[DFT (r2SCAN)] Mg₂AlB₆ (P6/mmm): E_f = -0.18 eV/atom